Simulation summary

| crystal | symmetry | system | experiment | functional | remark | result |
|---|---|---|---|---|---|---|
| cubic Ag3AsO4 | P-43n, #218 | under biaxial strain of +1% in the (001) plane | unstrained Ag3AsO4 (P-43n): density = 6.657 g/cm³ (298 K) | DFT-r2SCAN | - | density 6.592 g/cm³; mean distance to the nearest neighbour 1.952 Å; longest distance from Ag to its first shell of neighbours 2.395 Å; strain normal to the (001) plane -1.282 % |
| rhombohedral Pt3Se8 | R-3, #148 | - | - | DFT (LDA) | - | calculated band gap 0.00 eV |
| tetragonal PbMoSe4 | I41/a, #88 | - | - | TASK | - | electron effective mass 2.08 m_e |
| CaZnSiTe4 | I-4 | - | - | DFT-PBEsol | - | static dielectric constant 12.6 |
| HfSe3 | P21/m | +1.5% uniaxial strain along [010] | unstrained HfSe3 (type B, P21/m): highest zone-centre phonon = 296 cm⁻¹ (Ag diatomic stretching mode, Raman scattering) | optB88-vdW | doubtful: the smearing may have much effect on the result; without LO-TO splitting | highest zone-center phonon 268 cm-1 |
| trigonal Ta3TiC2Sn2 | P3m1, #156 | - | - | DFT-r2SCAN | - | formation energy -0.52 eV/atom |
| triclinic SrCuAgGeS3Se | P1, #1 | - | - | DFT-PBEsol | - | lowest optical phonon at the zone centre (negative if imaginary) 35.66 cm⁻¹ |
| rhombohedral MgInGaHfO6 | R3, #146 | - | - | DFT-r2SCAN | - | density 7.127 g/cm³; mean distance to the nearest neighbour 2.016 Å; lattice constant a 5.266 Å; lattice constant c 14.06 Å; mean distance from Ga to its 6 nearest neighbours 2.017 Å; mean distance from In to its 6 nearest neighbours 2.204 Å |
| trigonal RbInGeBr6 | P312, #149 | - | - | MS0 | - | formation energy -1.08 eV/atom |
| monoclinic Na2Tl2Se5S | Cm, #8 | - | - | DFT-PBEsol | - | density 5.542 g/cm³; mean distance to the nearest neighbour 2.629 Å; lattice constant a 10.13 Å; lattice constant b 7.439 Å; lattice constant c 8.231 Å; β of the conventional cell 121.6 ° |
| tetragonal HfAu5Al4 | P4/mmm, #123 | - | - | optB88-vdW | - | calculated band gap 0.00 eV |
| tetragonal Li2YAlO4 | I-42m, #121 | - | - | DFT-PBEsol | - | formation energy -2.86 eV/atom |
| hexagonal MoN | P63/mmc, #194 | - | - | MS2 | - | density of states within about 0.2 eV of the Fermi level 0.353 states/eV per atom |
| rhombohedral Mg2ZnBe3As3H3 | R3, #146 | - | - | SOGGA | - | density of states within about 0.4 eV of the Fermi level 0.128 states/eV per atom |
| tetragonal K2LiOCl | P4/mmm, #123 | - | - | DFT-PBEsol | - | formation energy -1.62 eV/atom |
| orthorhombic Pb2SeTe | Pmm2, #25 | uniaxially strained by +2.4% along [010], zero transverse strain | - | DFT (LDA) | without LO-TO splitting | highest zone-center phonon 94 cm-1 |